Compound, Symmetry, Method, Remark, top zone-centre optical mode [cm-1]
K2NiO2, I4/mmm, PW91, without LO-TO splitting, 796